Calculated properties

We ran ωB97X-D3(BJ) on gaseous Sn(dmamp)2⁻ (doublet, rearranged, anion of: bis(1-dimethylamino-2-methyl-2-propoxo)tin) (remark: the ion is at best metastable) and found that its shortest Sn–O distance is 2.061 angstrom and its shortest Sn–N distance is 4.633 angstrom.
When gaseous Sn(OtBu)2⁻ (doublet, anion of: bis(tert-butoxo)tin) is calculated with ωB97X-D3(BJ), the minimum Sn–O distance between central atom and ligand is 2.065 angstrom, the maximum Sn–O distance (central atom to ligand) is 2.096 angstrom and the oxygen–tin–oxygen angle is 95 deg.
We ran ωB97X-D3(BJ) on gaseous Sn(O2CH)⁻ (triplet, rearranged, anion of: (formato)tin) and found that its shortest Sn–O distance is 2.191 angstrom.
We ran PBE0-D3(BJ) on gaseous [Sn(OEt)2]2 and found that its shortest center-to-ligand Sn-O distance is 1.991 angstrom, its longest Sn-O bond length, centre to ligand is 2.173 angstrom, its intrinsic atomic orbital charge on the central Sn is 0.94 e, its atoms-in-molecules (AIM) charge of the central Sn atom is 1.37 e and its spacing between the two central atoms is 3.498 angstrom.